Simulation summary

Within DFT-LDA, a bilayer of MoSiGeN4 (N-Ge-N-Mo-N-Si-N from the bottom) on WSi2N4 in AbBcBbA CbBaBbC stacking (stacking written from the bottom layer up, anion sites capitalized, lattice mismatch fully accommodated by strain) (remark: not checked against measurements) is found to have a ΔE vs. AbBcBbA BaAcAaB stacking of 39.12 meV per unit cell, a vertical distance between the nearest atomic planes of adjacent layers of 3.097 Å, an electrostatic potential difference (vacuum above minus vacuum below) of 538.3 mV, a wavenumber of the rigid-layer shear mode of 6.9 cm^-1 and an interlayer breathing mode of rigid layers of 21.0 cm^-1.
a bilayer of MoSiGeN4 (N-Ge-N-Mo-N-Si-N from the bottom) on MoSi2N4 with its upper layer shifted 5/12 of the cell's long diagonal from AbBcBbA AcCbCcA stacking (sites lettered from the bottom, anions in capitals, strained to a common lattice, AbBcBbA BaAcAaB is at 1/3) was studied in r²SCAN+rVV10 (remark: not checked against measurements), where its ΔE vs. AbBcBbA BaAcAaB stacking equals 14.24 meV per unit cell, its vertical distance between the nearest atomic planes of adjacent layers equals 2.905 Å and its electrostatic potential difference (vacuum above minus vacuum below) equals 619.7 mV.